Simulation summary

At the GGA-PBEsol level, Ru7Ge3Si (space group P-6m2) shows a formation energy of -0.02 eV/atom.
At the BLYP level, InNi4 (space group Immm) (ferromagnetic) (remark: doubtful: it includes the strain energy of another functional's geometry) shows a formation energy of 0.15 eV/atom.
At the r2SCAN+D3(BJ) level, CdAl2GeO6 (space group P-3m1) shows a reflectance at 589 nm of 8.304 %, a refractive index at 589 nm of 1.809, an extinction coefficient at 589 nm of 0.030, a refractive index at 193 nm of 2.023 and an extinction coefficient at 193 nm of 0.390.
According to GGA-PBEsol, MnPdCo3Ni3 (space group Amm2) has a density of 9.518 g/cm³, a mean distance to the nearest neighbour of 2.466 Å, a lattice constant a of 3.558 Å, a lattice constant b of 6.978 Å, a lattice constant c of 7.226 Å and a mean distance from the Pd site to its 12 nearest neighbours of 2.522 Å.
According to PET-MAD-S 1.6+D3(BJ) (machine-learned potential), C6H3I3 (space group P212121) (at a pressure of 3 GPa) has a lowest optical phonon at the zone centre (negative if imaginary) of 32.89 cm⁻¹.
According to HSE06, scheelite-type potassium pertechnetate ((001) in-plane biaxial strain of -0.8%) has a computed smallest direct gap of 4.790 eV.
At the rev-vdW-DF2 level, CuScTe2 (space group P-4m2) shows a lowest optical phonon at the zone centre (negative if imaginary) of 74.46 cm⁻¹.
According to r²SCAN, Hg2Zn5S7 (space group R3m) has a hole mass (harmonic mean over directions) of 0.477 m_e, a shear modulus (Hill average) of 26.45 GPa, a Young's modulus (Hill average) of 70.53 GPa, an elastic constant C11 of 103.3 GPa and an elastic constant C12 of 51.98 GPa.
According to optPBE-vdW, Co7Pd2 (space group P-31m) has a magnetic moment of 1.37 μB/atom.
At the HSE06 level, 8H-silicon carbide (space group P63mc) (+5.4% [11-20]/[1-100] shear strain) shows a computed band gap of 2.18 eV. When unstrained SiC (8H, P63mc) is measured, the band gap is 2.86 eV (indirect, exciton gap).
According to GGA-PBEsol, CoAu2In2 (space group P3m1) has a magnetic moment of 0.19 μB/atom.
At the GGA-PBEsol level, Ni2CoAl3 (space group P3m1) shows a transverse speed of sound in a polycrystal of 3.436 km/s and an elastic Debye temperature of 493.2 K.
At the N12 level, C2H8MnN2O4Te2 (space group P21/c) (at a pressure of 8 GPa) shows a magnetic moment of 0.26 μB/atom.
According to r²SCAN, SbB3P3As (space group Cm) has a formation energy of 0.14 eV/atom.
At the CHGNet 0.3.0 (machine-learned potential) level, Sr2FeZnO6 (space group Fm-3m) shows a lowest optical phonon at the zone centre (negative if imaginary) of -116.6 cm⁻¹.
According to SevenNet-l3i5 (machine-learned potential), SrLaZn2Si2 (space group P-3m1) ((0001) in-plane biaxial strain of +2.25%) has an energy relative to the unstrained cell of 8.068 meV/atom and a mean in-plane stress, positive in tension of 2.354 GPa.